At the r2SCAN+rVV10 level, a vacuum-separated HfO2 (-111) slab containing 3 cation layers and constructed from the monoclinic structure (space group P21/c) (H2O adsorbed on both faces, 4 per 44 Å² on each) (remark: not checked against measurements) shows a surface shear stress magnitude along the 6.69 Å cell vector of 0.13 N/m.